Simulation summary

| formula | case | functional | remark | result |
|---|---|---|---|---|
| clean TiN(100) surface | tricarbonyl(trimethylenemethane)ruthenium adsorbed on a full inhibitor layer of methanethiol (bound by MeSH → CH3S* + ½ H2; 6.2 per nm²), slab cell with a surface area of 1.78 nm² | r²SCAN+rVV10 | - | shortest distance from the molecule's H to an inhibitor's S 2.86 Å; height of the precursor's Ru above the undisturbed layer's top heavy atom 3.0 Å; net Bader charge of the adsorbed molecule -0.01 e |
| bare W(110) surface | tetrakis(dimethylamido)zirconium adsorbed on a full inhibitor layer of butanethiol (bound by BuSH → C4H9* + S* + ½ H2; 2.7 per nm²), slab cell with a surface area of 1.48 nm² | r²SCAN+rVV10 | - | shortest distance from the molecule's H to an inhibitor's S 2.68 Å; height of the precursor's Zr above the undisturbed layer's top heavy atom 1.8 Å; net Bader charge of the adsorbed molecule 0.00 e |
| amorphous Ta2O5 with 4.7 OH per nm² | bis(ethylcyclopentadienyl)ruthenium adsorbed on a full inhibitor layer of butanethiol (bound by BuSH + OH* → C4H9S* + H2O; 3.1 per nm²), 1.27 nm² cell | r²SCAN+rVV10 | one patch of a glass that a learned potential made; the slab has a lower form | shortest distance from the molecule's H to an inhibitor's S 2.87 Å; height of the precursor's Ru above the undisturbed layer's top heavy atom 0.9 Å; net Bader charge of the adsorbed molecule 0.01 e |
| bare Cu(111) surface | tetrakis(dimethylamido)hafnium adsorbed on a full inhibitor layer of ethanethiol (bound by EtSH → C2H5S* + ½ H2; 6.1 per nm²), less one molecule per cell,, slab cell with a surface area of 1.48 nm² | r²SCAN+rVV10 | - | shortest distance from the molecule's H to an inhibitor's S 2.83 Å; height of the precursor's Hf above the undisturbed layer's top heavy atom 2.7 Å; net Bader charge of the adsorbed molecule -0.01 e |